Simulation summary

A sheet of MgV2O2F8 (C2/m) (2 layers) was studied in rVV10, where its theoretical Eg equals 3.23 eV. A neutral Y antisite on the Pd site (Y_Pd) (site 3 of 4) in intermetallic YTi2Pd9 (P4/mmm, no. 123) (24-atom cell) was studied in r2SCAN, where its mean radial shift ⟨Δr⟩ of the defect's first neighbours (negative if inward) equals 0.049 Å and its largest displacement of a host atom equals 0.077 Å. Within PET-OMat-S (machine-learned potential), intermetallic Ca2AgPdZn (C2/c, no. 15) is found to have an incompressibility of 50 GPa. Ba3 Ge2 O2 Sr3 (R-3m, no. 166) was studied in r2SCAN, where its elastic stiffness c44 equals 34.77 GPa, its polycrystalline Poisson's ratio ν (Hill average) equals 0.206, its vL (polycrystal) equals 4.275 km/s, its aggregate shear-wave velocity VS equals 2.602 km/s and its elastic Debye temperature θD equals 280.6 K. Within MACE-MPA-0 (machine-learned potential), Ge1 Hf3 N2 (P63/mmc, no. 194) is found to have an elastic stiffness c44 of 118.5 GPa and a polycrystalline Poisson's ratio ν (Hill average) of 0.296. A slab model of the (110) surface of intermetallic Pt3Cu (about 10 Å thick ({100} on the underlying cubic axes), with Ni for the outermost Pt) was studied in PBEsol+DMFT, where its largest long-lived d-shell local moment in the paramagnetic state equals 0.932 Bohr magnetons and its largest instantaneous d-electron local moment equals 1.049 Bohr magnetons. Pd2Si (P4/nmm) was studied in SOGGA, where its DOS within ~0.4 eV of EF equals 0.173 states/eV per atom. Within PBEsol, the (010) surface plane of strontium lutetium bismuth oxide Sr2LuBiO6 (P21/c, no. 14) (8.9 Å film) is found to have a VBM depth below vacuum of 5.61 eV. Within HSE06, the niobium gallium carbide Nb10Ga6C (P-31m, no. 162) is found to have a DOS within ~0.4 eV of EF of 0.431 states/eV per atom. The (100) surface plane of intermetallic Ti2Pt2In (P4/mbm, no. 127) (7.4 Å film) was studied in r2SCAN+SOC, where its DOS within ~0.2 eV of EF equals 0.847 states/eV per atom. A substitutional As impurity at the S site (As_S) (site 4 of 5) in Mg1 S5 Se1 Zn5 (R3m, no. 160) (1 in 20) was studied in PBEsol (remark: doubtful: the moment doesn't fit the electron count, so bands are partly filled on this k-mesh), where its net μ_spin per cell equals 0.778 Bohr magnetons and its maximum atom-resolved spin moment equals 0.283 Bohr magnetons. Within PBEsol, a substitutional Ga impurity at the Al site (Ga_Al) in intermetallic Cu7Al (Fm-3m, no. 225) (1 in 4) is found to have a substitution energy E_sub of 0.24 eV. Within MACE-MPA-0 (machine-learned potential), the (100) surface plane of intermetallic Ru2CuAl6 (C2/m, no. 12) (16.7 Å film) is found to have a surface energy per unit area of 1.38 J/m^2. The (100) surface plane of magnesium mercury zinc telluride Mg2HgZn2Te5 (Imm2, no. 44) (6.7 Å film) was studied in r2SCAN, where its electron affinity equals 3.41 eV. Within r2SCAN, the (100) surface plane of barium silver oxide Ba2AgO4 (I4/mmm, no. 139) (10.3 Å film) is found to have a DOS within ~0.2 eV of EF of 0.545 states/eV per atom. Within r2SCAN, the (001) surface of KLiCu2Cl4 (I222) (12.0 Å film) is found to have a surface energy per unit area of 0.13 J/m^2. The (11-20) surface plane of Eu2 O2 S1 (P-3m1, no. 164) (3.8 Å film) was studied in PBEsol, where its surface energy per unit area equals 0.97 J/m^2. Within N12, the (10-11) surface plane of intermetallic Au6AgSn8 (R-3, no. 148) (13.1 Å film) is found to have an E_vac − EF of 3.99 eV. Within r2SCAN+D3(BJ), the (100) surface plane of trilithium niobate (I4/mmm, no. 139) (4.1 Å film) is found to have a surface energy per unit area of 0.73 J/m^2. Within PBEsol, the lanthanum molybdenum tungsten nitride La3MoW2N6 (C2/m, no. 12) (remark: doubtful: it relaxed to a cell whose proportions differ from the given one's by over 8%) is found to have a vL (polycrystal) of 6.220 km/s, an aggregate shear-wave velocity VS of 3.639 km/s and an elastic Debye temperature θD of 498.4 K. the sodium gold chloride Na5AuCl4 (C2/m, no. 12) was studied in PET-MAD-S 1.6 (machine-learned potential), where its formation energy from the elements equals -1.69 eV per atom. A substitutional Hf impurity at the Ni site (Hf_Ni) in epsilon-FeSi-type nickel monosilicide (1 in 16) was studied in OFR2, where its DOS within ~0.4 eV of EF equals 0.340 states/eV per atom. the uranium rhodium carbide U2RhC2 (I4/mmm, no. 139) was studied in BEEF-vdW, where its DOS within ~0.4 eV of EF equals 1.460 states/eV per atom, its spin polarization around the Fermi energy equals 65.65 % and its maximum atom-resolved spin moment equals 1.223 Bohr magnetons. The (110) surface of Ti2NbCN2 (I4mm) (10.7 Å film) was studied in HSE06, where its E_vac − EF equals 3.00 eV. The (110) surface of YScInAl (F-43m) (12.5 Å film) was studied in PBEsol, where its E_vac − EF equals 3.71 eV. the zirconium iron silicide Zr2FeSi2 (C2/m, no. 12) was studied in SevenNet-0 (machine-learned potential), where its arithmetic mean of the Voigt and Reuss shear moduli equals 53.59 GPa, its E_Hill equals 144.3 GPa, its polycrystalline Poisson's ratio ν (Hill average) equals 0.346, its vL (polycrystal) equals 6.144 km/s, its aggregate shear-wave velocity VS equals 2.980 km/s and its elastic Debye temperature θD equals 394.0 K. Within PBEsol, the rubidium cobalt selenide RbCo2Se2 (I4/mmm, no. 139) is found to have a V/N of 19.8 Å³/atom. The (111) surface plane of L12 Ni3Ge (8.1 Å film) was studied in LDA, where its DOS within ~0.2 eV of EF equals 1.255 states/eV per atom. Within HSE06, a substitutional Al impurity at the In site (Al_In) in intermetallic PdAu3In (C2/c, no. 15) (1 in 6) (remark: doubtful: it includes the strain energy of another functional's geometry) is found to have a substitution energy E_sub of -0.30 eV. Within HSE06, a substitutional Al impurity at the Ge site (Al_Ge) (site 2 of 3) in lanthanum platinum germanide LaPtGe3 (P2/m, no. 10) (16.7% Al) is found to have a DOS within ~0.4 eV of EF of 0.301 states/eV per atom. Within PBEsol, the rubidium cadmium fluoride Rb2CdF4 (I4/mmm, no. 139) is found to have an elastic stiffness c13 of 25.93 GPa, an elastic stiffness c33 of 73.86 GPa, an elastic stiffness c44 of 12.57 GPa, a polycrystalline Poisson's ratio ν (Hill average) of 0.322, a vL (polycrystal) of 3.772 km/s and an aggregate shear-wave velocity VS of 1.932 km/s. Within PET-OMat-S (machine-learned potential), a substitutional vanadium impurity at the Sc site in discandium carbide (P-3m1, no. 164) (1 in 18) is found to have a substitution energy E_sub of 0.49 eV.